First-principles data

Calculations on Pb5Bi2OSe [P4/mmm] (on the lattice of Ba5Bi2OSe) with DFT-HSE06 yield a calculated band gap of 0.0 eV.
Calculations on Ba2PbO2S2 [P21/m] (on the lattice of Ba2GeO2S2) with evGW0@r2SCAN yield a calculated band gap of 2.1 eV.
With DFT-r2SCAN, we obtain for SnAuYS<sub>3</sub> [No. 63] (-0.75% equibiaxial strain in (001)) a calculated band gap of 1.0 eV.
Calculations on Al<sub>5</sub>GaInN<sub>7</sub> [No. 160] with DD-r2SCANH yield a calculated band gap of 3.3 eV.
Calculations on Lu6P2SbAs3 [Cm] with DFT-r2SCAN yield a calculated band gap of 0.0 eV.
With r2SCAN+rVV10, we obtain for V<sub>2</sub>MnO<sub>2</sub>F<sub>8</sub> [No. 12] (at p = 1 GPa) a calculated band gap of 0.8 eV.
In experiments on unstrained TeO2 (amorphous), the optical gap is 3.79 eV (bulk glass). With DFT-PBEsol, we obtain for TeO2 [Ima2] (+1.5% shear strain between [001] and [100]) a calculated band gap of 2.5 eV.
With DFT-PBEsol, we obtain for Ni<sub>7</sub>Mn [No. 225] (at p = 4 GPa) a calculated band gap of 0.0 eV.
Calculations on Co<sub>4</sub>V<sub>3</sub>ZrGe<sub>4</sub> [No. 6] with DFT-PBEsol yield a calculated band gap of 0.0 eV.
Calculations on C<sub>4</sub>H<sub>12</sub>I<sub>4</sub>N<sub>2</sub> [No. 2] with GW (G0W0@r2SCAN) yield a calculated band gap of 3.9 eV.
With DFT-HSE06, we obtain for In3GaTa4O16 [C2] a calculated band gap of 5.3 eV.
Calculations on UTlF<sub>6</sub> [No. 148] with DFT-PBEsol yield a calculated band gap of 0.8 eV.
Calculations on Ru3Zn [Imm2] with DFT-PBEsol yield a calculated band gap of 0.0 eV.
Calculations on AlInO<sub>3</sub> [No. 161] (-3% equibiaxial strain in (10-10)) with HSEsol yield a calculated band gap of 4.1 eV.
With PBEsol+DMFT, we obtain for WNb<sub>2</sub>TaSe<sub>8</sub> [No. 187] a calculated band gap of 0.0 eV.
With GW (G0W0@r2SCAN), we obtain for potassium hexafluorophosphate [No. 148] (+5.4% shear, axes [0001] and [11-20]) a calculated band gap of 12.7 eV.
Calculations on Zn<sub>3</sub>Ni<sub>2</sub>Y<sub>3</sub> [No. 189] with DFT-r2SCAN yield a calculated band gap of 0.0 eV.
Calculations on LiBGeO<sub>4</sub> [No. 82] (+1% equibiaxial strain in (110)) with HSE06@PBE yield a calculated band gap of 6.6 eV.
With HSEsol, we obtain for In<sub>2</sub>Rh<sub>4</sub>HfSi [No. 123] (-2% equibiaxial strain in (001)) a calculated band gap of 0.0 eV.
Calculations on WNa<sub>4</sub>O<sub>5</sub> [No. 79] with DFT-HSE06 yield a calculated band gap of 5.3 eV.
With DFT-HSE06, we obtain for Ga<sub>3</sub>BN<sub>2</sub>P<sub>2</sub> [No. 156] (at the lattice parameters of Al<sub>3</sub>BN<sub>2</sub>P<sub>2</sub>) a calculated band gap of 0.0 eV.
With TASK, we obtain for C<sub>8</sub>H<sub>12</sub>S<sub>4</sub> [No. 2] (at p = 1.5 GPa) a calculated band gap of 1.9 eV.
With DFT-r2SCAN, we obtain for MnCu<sub>2</sub>I<sub>4</sub> [No. 42] a calculated band gap of 1.9 eV.
Calculations on wolframite-type manganese molybdate with DFT-r2SCAN (remark: not the ground state) yield a calculated band gap of 0.6 eV.